First-principles data

According to r2SCAN-D4//PBE0-D3(BJ), the gas-phase reaction PtF3 → PtF2 + F (remark: not checked against measurements; spin-orbit coupling is treated only roughly) has a reaction enthalpy at 298 K of 235.5 kJ/mol.
At the rev-vdW-DF2 level, Ir(cyclo[CCH2CH2CHCHCH2CH2CH])Cp adsorbed on Ir(211) shows a q<sub>Bader</sub>(ads) of -0.20 e, a ΔΦ (after minus before adsorption) at one adsorbate per 1.82 nm² of -1.07 eV and a maximum harmonic vibrational wavenumber of the adsorbate of 3103 cm-1.
According to harmonic transition-state theory on r2SCAN+rVV10//rev-vdW-DF2, the reaction Ru(EtCp)2* → Ru(EtCp)* + (EtCp)* on Ru(10-15) precovered with 1.2 (EtCp) per nm² (1.69 nm² cell) (remark: the same calculation in rev-vdW-DF2 missed its lab check on clean surfaces' barriers; an adsorbed state may be short-lived; may be too fast, as any rise to the separated fragments isn't counted) has a log10(k<sub>f</sub>/s⁻¹) at 200 °C of 12.8, a log10(k<sub>f</sub>/s⁻¹) at 300 °C of 12.8 and a log10(k<sub>f</sub>/s⁻¹) at 400 °C of 12.8.
At the transition-state theory with Eckart tunneling on r2SCAN-D4//ωB97X-D3(BJ) level, the gas-phase abstraction Pt(CH3)3Cp + H → Pt(CH2)(CH3)2Cp + H2 (remark: not checked against measurements) shows a log10 k at 100 °C (high-pressure limit, k in cm³ molecule⁻¹ s⁻¹) of -11.5, a log10 k at 200 °C (high-pressure limit, k in cm³ molecule⁻¹ s⁻¹) of -11.4, a log10 k at 300 °C (high-pressure limit, k in cm³ molecule⁻¹ s⁻¹) of -11.4 and a log10 k at 400 °C (high-pressure limit, k in cm³ molecule⁻¹ s⁻¹) of -11.3.
At the RPBE//rev-vdW-DF2 level, decomposition of adsorbed CH<sub>3</sub>NC(CH<sub>3</sub>)NCH<sub>2</sub> to adsorbed CH<sub>3</sub>CNCH<sub>3</sub> and adsorbed CH<sub>2</sub>N on Al-terminated θ-CuAl<sub>2</sub>(001) (remark: not checked against measurements) shows a reaction energy for separately adsorbed reactants and products of 0.04 eV.
At the r2SCAN+rVV10 level, a shorted capacitor of polar (Pca21) Hf0.5Zr0.5O2 (001) between W(110) electrodes (8 cation planes thick, ordered alloy, bcc W strained to fit the film, abrupt single-domain model, polarization counted from cubic fluorite, with 1/2 O removed and 1/2 N added for each outermost cation at its top interface, polarized toward the top interface, at the interface that the polarization points toward) (remark: not checked against measurements; the film reconstructed here) shows an areal number density of film Zr to electrode W contacts of 12.6 per nm², a minimum distance between Zr in the film and W in the electrode of 2.80 Å, a mean contact distance d(Zr_film–W_electrode) of 3.16 Å, an areal number density of film Hf to electrode W contacts of 15.1 per nm², a minimum distance between Hf in the film and W in the electrode of 2.88 Å and a mean contact distance d(Hf_film–W_electrode) of 3.29 Å.
According to one-shot HSE06 on r2SCAN+rVV10 orbitals and geometries, a Pbcn HfO<sub>2</sub> (111) slab in vacuum (5 cation layers) (indexed on a 4.9 × 5.7 × 5.2 Å cell, with 2 × (O replaced by NH) on each face per 48 Å² cell) (remark: not checked against measurements; it may have no barrier to the lower form; sensitive to the arrangement of H; only metastable) has an ionisation energy minus that of the adsorbate-free film (taken from the bulk valence band edge, mean of both sides) of -0.94 eV.
According to DFT-HSE06, the NH-decorated oxygen vacancy close to the a-SiO<sub>2</sub>/a-InGaZnO<sub>4</sub> interface in model 2 (0.4 Å into the amorphous SiO2 from interface 1) (remark: one site in one model; includes a wider rearrangement of the stack; not checked against measurements) has a ΔE of passivation exchanging atoms with molecular N<sub>2</sub> and H<sub>2</sub> (negative means exothermic), E<sub>F</sub> = midgap of amorphous InGaZnO<sub>4</sub> of -0.92 eV and a passivation energy, NH<sub>3</sub> in and H<sub>2</sub> out, exothermic < 0, Fermi level at amorphous InGaZnO<sub>4</sub> mid-gap of 0.19 eV.
According to DFT-PBEsol, a single iron atom on the (111) face of copper (remark: the same calculation in r2SCAN+rVV10 missed its lab check on barriers) has a minimum activation energy for surface diffusion by hopping of 0.047 eV.
At the RPBE//rev-vdW-DF2 level, the reaction Ta((CH3)3CN)(N(CH3)2)3(NH2)* → Ta((CH3)3CN)(N(CH3)2)3(NH)* + H* on N-terminated ε-TaN(10-11) (remark: this method puts whole depositions too far uphill) shows a reaction energy for separately adsorbed reactants and products of -1.12 eV.
At the rev-vdW-DF2//r2SCAN+rVV10 level, the reaction O-H* + Ti(OiPr)4 → O-Ti(OiPr)3* + iPrOH (first ligand exchange) on mixed OH- and H-terminated Ge(100)-(2×1), one of each on every dimer, OH all on one side of the dimer row (1.28 nm² cell) (remark: r2SCAN+rVV10 missed its lab check on barriers) shows an overall energy barrier including desorption (largest rise from any state to a later one) of 0.39 eV.
At the RPBE//rev-vdW-DF2 level, the reaction CH3CH2C(O)CHCHCHCHCH* → CH3CH2C(O)CHCHCCHCH* + H* on Mo(110) (remark: not checked against measurements) shows a reaction energy for separately adsorbed reactants and products of -0.38 eV.